| Crystal | Symmetry | System | Method | Remark | Specific surface energy [J m⁻²] |
|---|---|---|---|---|---|
| (100) Nb6Ti2Zr surface | C2/m | 9.6 Å slab | PET-MAD-S 1.6 (machine-learned potential) | - | 2.57 |
| (110) Sn2InPd2RhY3 surface | Amm2 | 3.6 Å slab | SevenNet-0 (machine-learned potential) | - | 1.06 |
| germanium dioxide (GeO2) | C2/m | (001) surface plane, 19.6 Å slab | SOGGA | doubtful: it includes the strain energy of another functional's geometry | 0.63 |
| (100) MnInF3 surface | C2/m | 16.2 Å slab | HSE | not the ground state | 0.19 |
| scandium digermanide (ScGe2) | Cmcm | (100) surface plane, 7.7 Å slab | BEEF-vdW | doubtful: it includes the strain energy of another functional's geometry | 1.32 |
| NbW2Mo8 | C2/m | (100) surface, 16.8 Å film | GGA-PBEsol | - | 3.82 |
| (101) Fe2SrP2 surface | I4/mmm | 3.6 Å slab | r²SCAN | doubtful: it includes the strain energy of another functional's geometry | 1.13 |
| Li2MgIn | Fm-3m | (110) surface, 9.4 Å film | GGA-PBEsol | - | 0.73 |
| (010) Zn2SnMgO4 surface | Cm | 8.4 Å slab | HSE12 | doubtful: it includes the strain energy of another functional's geometry | 0.45 |
| CaHOF | Pmn21 | (100) surface, 10.6 Å film | rVV10 | doubtful: it includes the strain energy of another functional's geometry | 0.93 |
| ScPd2Cu | I4/mmm | (100) surface, 10.1 Å film | BEEF-vdW | doubtful: it includes the strain energy of another functional's geometry | 1.51 |
| (010) Pd3Pt4 surface | Immm | 3.9 Å slab | r2SCAN+SOC | doubtful: it includes the strain energy of another functional's geometry | 1.91 |
| (001) AlIr8 surface | I4/mmm | 7.7 Å slab | r²SCAN | - | 2.90 |
| YZr2Zn | P4mm | (110) surface, 7.0 Å film | PET-OMat-S (machine-learned potential) | - | 1.07 |
| (11-20) InAu2La surface | P6_3/mmc | 12.0 Å slab | r2SCAN+D4+SOC | doubtful: it includes the strain energy of another functional's geometry | 1.09 |
| (010) RuPrSi2 surface | P2_1/m | 4.1 Å slab | GGA-PBEsol | - | 1.56 |